Calculated properties

Task: estimate the PBEsol result for a sheet of WMo2ReS8 (+2% uniaxial strain along a shortest lattice vector).
Answer: E_vac − EF 4.06 eV